Simulation summary

compound	space group	case	functional	remark	result
PdAu	Pmma	on the lattice of AuAg	LDA	-	density of electronic states g(E) within roughly 0.4 eV on either side of the Fermi level 0.980 states/eV per atom
Al2CuPt2Ru	P-4m2	-	LDA	doubtful: it includes the strain energy of another functional's geometry	E_f -0.16 eV/atom
MgCd2BeSe4	Pm	-	r2SCAN	without LO-TO splitting	highest optical phonon frequency at Γ 463 cm⁻¹
AlScN2	P3m1	-1.5% uniaxial strain along [11-20]	evGW@r2SCAN	-	calculated Eg^dir 5.093 eV